DFT results

hybrid DFT (HSE06) gives the Mg_Si-Li_i associate in low quartz (silica) (charge +1, spin 1, about C2 symmetry, nucleus: O with 2 Si at 1.60 to 1.63 Å, 2.5 Å from the atom with the most spin, mean of 2 alike) (remark: the ground state is unsure) an integrated p spin density inside the atomic PAW sphere of 0.057 electrons.